Measurements on MoTe2 (P63/mmc) find a band gap of 1.0 eV (2H, indirect, bulk). Within HSE06 hybrid DFT, 2H-MoTe2 (P63/mmc) is found to have a theoretical band gap Eg of 1.22 eV.

tetragonal Ce₂PdIn₈ (P4/mmm, No. 123) was studied in DFT (PBE), where its magnetic moment equals 0.00 μB per atom.

tetragonal Sr₂Ac₂Fe₄O₁₁ (P4/mmm, No. 123) was studied in r2SCAN meta-GGA, where its volume per atom equals 13.0 A^3/atom.

Within HSE06 hybrid DFT, triclinic Na₃Fe₄O₈ (P1, No. 1) is found to have an electronic band gap at the HSE06 level of 1.62 eV.

Within r2SCAN+rVV10, harmonic, hexagonal NaNbO₂ (P6₃/mmc, No. 194) (element: Nb) is found to have a lowest optical phonon frequency ω_opt(Γ) in r2SCAN (< 0 if imaginary) of 82 cm-1, a maximum Γ-point phonon frequency ω_max (r²SCAN, no non-analytic term correction) of 702 cm-1, a lowest wavenumber of the cell-doubling phonons calculated with r2SCAN (negative if imaginary) of 54 cm-1, a r²SCAN minimum phonon frequency (negative if imaginary, otherwise set to 0) of 0 cm-1, a highest lattice vibrational frequency from the r2SCAN meta-GGA of 710 cm-1 and a centre of gravity of the r²SCAN vibrational density of states of 370 cm-1.

Within HSE06 hybrid DFT, RbAuS3 (C2/c) is found to have a theoretical direct gap Eg^dir of 1.42 eV.

Within the free ion's multiplets, monoclinic Sm₇Hg₆Si₂ (P2/m, No. 10) is found to have a theoretical free-ion effective moment per f ion at 300 K of 1.6 μB.

Within r2SCAN+rVV10, BiAu3I6 (R-3) is found to have a formation enthalpy of -0.18 eV per atom.